DFT results

compound  system  functional  remark  electronic energy of the quintet relative to the septet [eV]
gaseous Mo(PMe3)  name: (trimethylphosphine)molybdenum  ωB97M-V//ωB97X-D3(BJ)  a ground state's spin is unsure  0.07
gaseous CrCp⁻  septet, anion of: (cyclopentadienyl)chromium  B2GP-PLYP-D3(BJ)//ωB97X-D3(BJ)  the quintet is spin-contaminated, so the true gap may differ much  0.48
gaseous MnI  name: manganese monoiodide  PBE0-D3(BJ)//ωB97X-D3(BJ)  the quintet is spin-contaminated, so the true gap may differ much  0.66
gaseous Cr(acac)⁻  septet, anion of: (acetylacetonato)chromium  B2GP-PLYP-D3(BJ)//ωB97X-D3(BJ)  the quintet is spin-contaminated, so the true gap may differ much  0.49
gaseous ReBr  name: rhenium monobromide  ωB97M-V//ωB97X-D3(BJ)  a ground state's spin is unsure  -0.07
gaseous MoCp⁻  septet, anion of: (cyclopentadienyl)molybdenum  PBE0-D3(BJ)//ωB97X-D3(BJ)  the quintet is spin-contaminated, so the true gap may differ much  0.63
gaseous MnCpF⁻  septet, anion of: (cyclopentadienyl)fluoromanganese  ωB97M-V//ωB97X-D3(BJ)  a ground state's spin is unsure; the ion may have a lower form  -0.31